Computed values

compound; case; theory; density of states within about 0.2 eV of the Fermi energy [states/eV per atom]; spin polarization near EF [%]; highest spin magnetic moment among all atomic sites [Bohr magnetons]
L21 UNi2In(110); 4.5 Å slab; DFT-LDA; 2.536; 68.41; 1.652